Simulation summary

We ran GGA-PBEsol on fcc elemental lead and found that its second-order elastic constant C44 is 20.16 GPa. As measured, it has a C44 of 14.4 GPa (single crystal, 293 K, ultrasonic).
We ran Stillinger-Weber (force field) on tetragonal Cd3 Se1 Te2 in I-4m2 and found that its second-order elastic constant C44 is 26.68 GPa, its Poisson's ratio (Hill) is 0.287, its speed of sound (longitudinal, polycrystalline) is 3.611 km/s, its speed of sound (shear waves, polycrystal) is 1.972 km/s and its θD^el is 206.7 K.